DFT results

low quartz (SiO2), silicon self-interstitial, total magnetic moment 0 μB for q = +2 and 1 μB for q = +1, metastable configuration at q = +2
functional: HSE06
remark: one vibration describes it poorly; such values missed their lab check
Huang Rhys factor (charge +2, from the geometry of charge +1): 63
effective phonon energy (charge +2, along the +2/+1 configuration coordinate): 34 meV
Huang Rhys factor (charge +1, from the geometry of charge +2): 110
effective phonon energy (charge +1, along the +2/+1 configuration coordinate): 20 meV
emission width at 0 K (electron capture at charge +2): 0.55 eV
emission width at 0 K (hole capture at charge +1): 0.54 eV

beta-Ga2O3 (space group C2/m, no. 12), arsenic-for-oxygen substitution, O site type: 4 × Ga at mean 2.01 Å, spin polarization 1 μB at q = +4 and 0 μB at q = +3
functional: DD-r2SCAN
remark: it has rearranged away from the named sites; one charge is never the lowest (negative U); an unsure charge correction; one vibration describes it poorly; such values missed their lab check
Huang Rhys factor (charge +4, from the geometry of charge +3): 53
effective phonon energy (charge +4, along the +4/+3 configuration coordinate): 28 meV
Huang Rhys factor (charge +3, from the geometry of charge +4): 58
effective phonon energy (charge +3, along the +4/+3 configuration coordinate): 24 meV
emission width at 0 K (electron capture at charge +4): 0.43 eV

HfSiO4 (space group I41/amd), vacancy of Hf, net spin 0 μB at charge -2 and 1 μB at charge -3
functional: DD-r2SCAN
remark: a lower electronic state was found; one charge is never the lowest (negative U); one vibration describes it poorly; such values missed their lab check
Huang Rhys factor (charge -2, from the geometry of charge -3): 31
effective phonon energy (charge -2, along the -2/-3 configuration coordinate): 97 meV
Huang Rhys factor (charge -3, from the geometry of charge -2): 150
effective phonon energy (charge -3, along the -2/-3 configuration coordinate): 34 meV

monoclinic ZrO2, tellurium-for-oxygen substitution, O site type: 3 × Zr at mean 2.09 Å, spin polarization 0 μB at q = +8 and 1 μB at q = +7
functional: r2SCAN
remark: it has rearranged away from the named sites; one charge is never the lowest (negative U); an unsure charge correction; one vibration describes it poorly; such values missed their lab check
Huang Rhys factor (charge +8, from the geometry of charge +7): 54
effective phonon energy (charge +8, along the +8/+7 configuration coordinate): 31 meV
Huang Rhys factor (charge +7, from the geometry of charge +8): 70
effective phonon energy (charge +7, along the +8/+7 configuration coordinate): 27 meV
emission width at 0 K (electron capture at charge +8): 0.40 eV

monoclinic HfO2 (space group P21/c, no. 14), defect pair of an interstitial hydrogen atom and a scandium-for-hafnium substitution, spin state with total moment 1 μB for defect charge -1 and 0 μB for defect charge -2
functional: HSE06
remark: one charge is never the lowest (negative U); the pair isn't bound at some charges; one vibration describes it poorly; from an extrapolated curve; such values missed their lab check
Huang Rhys factor (charge -2, from the geometry of charge -1): 60

ordered Hf0.5Zr0.5O2 (space group Pc, no. 7), zirconium vacancy defect, spin state with total moment 0 μB for defect charge 0 and 1 μB for defect charge -1
functional: DD-r2SCAN
remark: the same atoms are lower as another defect; a lower electronic state was found; one vibration describes it poorly; such values missed their lab check
Huang Rhys factor (charge 0, from the geometry of charge -1): 30
effective phonon energy (charge 0, along the 0/-1 configuration coordinate): 83 meV
Huang Rhys factor (charge -1, from the geometry of charge 0): 130
effective phonon energy (charge -1, along the 0/-1 configuration coordinate): 32 meV

alpha-Al2O3 (space group R-3c, no. 167), rhodium-for-aluminum substitution, spin state with total moment 2 μB for defect charge -2 and 1 μB for defect charge -3
functional: HSE06
remark: one charge is never the lowest (negative U); one vibration describes it poorly; such values missed their lab check
Huang Rhys factor (charge -2, from the geometry of charge -3): 78
effective phonon energy (charge -2, along the -2/-3 configuration coordinate): 33 meV
effective phonon energy (charge -3, along the -2/-3 configuration coordinate): 43 meV
emission width at 0 K (hole capture at charge -3): 0.58 eV

4H-SiC, interstitial cobalt atom, total magnetic moment 2 μB for q = +1 and 1 μB for q = 0, metastable configuration at q = 0
functional: r2SCAN
remark: one charge is never the lowest (negative U); one vibration describes it poorly; such values missed their lab check
Huang Rhys factor (charge +1, from the geometry of charge 0): 35
effective phonon energy (charge +1, along the +1/0 configuration coordinate): 24 meV
effective phonon energy (charge 0, along the +1/0 configuration coordinate): 23 meV
emission width at 0 K (hole capture at charge 0): 0.28 eV

β-Si3N4, interstitial silver atom, spin state with total moment 0 μB for defect charge -1 and 1 μB for defect charge -2
functional: r2SCAN
remark: one charge is never the lowest (negative U); one vibration describes it poorly; such values missed their lab check
Huang Rhys factor (charge -1, from the geometry of charge -2): 37
effective phonon energy (charge -1, along the -1/-2 configuration coordinate): 37 meV
effective phonon energy (charge -2, along the -1/-2 configuration coordinate): 44 meV
emission width at 0 K (hole capture at charge -2): 0.44 eV

AlN, germanium-for-aluminum substitution, spin state with total moment 1 μB for defect charge 0 and 0 μB for defect charge -1
functional: r2SCAN
remark: one charge is never the lowest (negative U); one vibration describes it poorly; such values missed their lab check
Huang Rhys factor (charge 0, from the geometry of charge -1): 33
effective phonon energy (charge 0, along the 0/-1 configuration coordinate): 37 meV
Huang Rhys factor (charge -1, from the geometry of charge 0): 28
effective phonon energy (charge -1, along the 0/-1 configuration coordinate): 53 meV
emission width at 0 K (hole capture at charge -1): 0.50 eV

GaN, germanium-for-nitrogen substitution, spin state with total moment 2 μB for defect charge +3 and 3 μB for defect charge +2
functional: HISS
remark: one charge is never the lowest (negative U); the same atoms are lower as another defect; the spin is unsure; a lower electronic state was found; one vibration describes it poorly; such values missed their lab check
Huang Rhys factor (charge +3, from the geometry of charge +2): 28
effective phonon energy (charge +3, along the +3/+2 configuration coordinate): 34 meV
Huang Rhys factor (charge +2, from the geometry of charge +3): 81
effective phonon energy (charge +2, along the +3/+2 configuration coordinate): 32 meV
emission width at 0 K (electron capture at charge +3): 0.38 eV

MgO, sulfur-for-oxygen substitution, spin state with total moment 0 μB for defect charge +4 and 1 μB for defect charge +3
functional: r2SCAN
remark: one charge is never the lowest (negative U); the spin is unsure; an unsure charge correction; one vibration describes it poorly; one charge would lose its carrier to a band; from an extrapolated curve; such values missed their lab check
Huang Rhys factor (charge +4, from the geometry of charge +3): 67

InGaZnO4 (space group P2/m, no. 10), oxygen self-interstitial, cation-ordered structure, total magnetic moment 0 μB for q = +2 and 1 μB for q = +1
functional: DD-r2SCAN
remark: one vibration describes it poorly; from an extrapolated curve; such values missed their lab check
Huang Rhys factor (charge +2, from the geometry of charge +1): 55
Huang Rhys factor (charge +1, from the geometry of charge +2): 150

ZnO, palladium-for-zinc substitution, spin state with total moment 2 μB for defect charge +2 and 3 μB for defect charge +1
functional: HSE06
remark: a lower electronic state was found; one vibration describes it poorly; from an extrapolated curve; such values missed their lab check
Huang Rhys factor (charge +2, from the geometry of charge +1): 34

bixbyite In2O3 (space group Ia-3), P on O's site, net spin 1 μB at charge +4 and 0 μB at charge +3
functional: DD-r2SCAN
remark: it has rearranged away from the named sites; one charge is never the lowest (negative U); one vibration describes it poorly; such values missed their lab check
Huang Rhys factor (charge +4, from the geometry of charge +3): 50
effective phonon energy (charge +4, along the +4/+3 configuration coordinate): 20 meV
Huang Rhys factor (charge +3, from the geometry of charge +4): 47
effective phonon energy (charge +3, along the +4/+3 configuration coordinate): 15 meV
emission width at 0 K (electron capture at charge +4): 0.31 eV

Si, defect pair of an interstitial chlorine atom and sulfur at a substitutional site, spin state with total moment 0 μB for defect charge +1 and 1 μB for defect charge 0
functional: r2SCAN
remark: it has rearranged away from the named sites; one vibration describes it poorly; such values missed their lab check
Huang Rhys factor (charge +1, from the geometry of charge 0): 19
effective phonon energy (charge +1, along the +1/0 configuration coordinate): 21 meV
effective phonon energy (charge 0, along the +1/0 configuration coordinate): 12 meV
emission width at 0 K (hole capture at charge 0): 0.04 eV